Calculated properties

Calculations on a (100)-oriented FrTl2Cl3 surface in I4/mmm (4.7 Å slab) with DFT (PBEsol) yield an ionization potential (IP) of 5.41 eV.
With DFT (PBEsol), we obtain for Sc4FeBi in C2/c an enthalpy of formation of -0.39 eV per atom.